Within DFT (PBE), HfTiO4 (hafnium titanate) (No. 119) is found to have a calculated energy band gap of 2.2 eV. As measured, HfTiO4 (orthorhombic, Pbcn) has an optical gap of 3.42 eV (film, annealed, indirect allowed transition, XPS Hf:Ti 0.38:0.62, optical absorption). Cd2SeTe (11-20) (No. 156) (film 9.1 angstroms in thickness) was studied in HSEsol, where its calculated energy band gap equals 2.2 eV.